{"formula": "In2O3(111) (bixbyite, hydroxylated, bridging OH: 3.4 nm⁻²)", "case": "surface In atom (bonded to 5 O; 1.5 Å below the adsorbate-free surface's top heavy atom) beside the adsorbed product of the step O-H* + Ta(NMe2)5 → O-Ta(NMe2)4* + HNMe2, coverage 0.56 per nm²", "xc": "HSE06 ΔSCF on r2SCAN+rVV10 geometries", "remark": "its lab check passed, but had no case like this; its calibration, in a metal, may not carry over; the product may have lower forms", "core-level In 3d5/2 binding energy (from the vacuum level of the adsorbate-free surface, calibrated to one measured line) [eV]": 448.71}